DFT results

(1 1 0)-oriented Na<sub>3</sub>BN<sub>2</sub> surface (P2<sub>1</sub>/c, no. 14) by r²SCAN → surface energy 0.58 J/m²
Nd5Al3Ti3O18 (C2/m) by HSE (remark: 4f moments left out) → net magnetic moment 0.00 μB per atom
BaSr<sub>16</sub>Zn<sub>7</sub>W<sub>8</sub>O<sub>48</sub> (P-1, no. 2) by r²SCAN → formation energy -2.71 eV per atom
AgVWO6 (P-1) by r²SCAN → formation energy -2.05 eV per atom
Zr<sub>6</sub>C<sub>5</sub>O (C2/m, no. 12) by r²SCAN → volume 12.9 Å³ per atom
Mg<sub>4</sub>N<sub>2</sub>Se (Fd-3m, no. 227) by r2SCAN+rVV10 → formation energy -1.08 eV per atom
Pb<sub>2</sub>Sc<sub>5</sub>Zr<sub>2</sub>N<sub>6</sub> (P6<sub>3</sub>/mmc, no. 194) by r2SCAN+rVV10 → net magnetic moment 0.00 μB per atom
Ba<sub>2</sub>LaIn<sub>4</sub>B<sub>4</sub>N<sub>4</sub> (P-6m2, no. 187) by r²SCAN (remark: the magnetic order is undecided) → net magnetic moment 0.05 μB per atom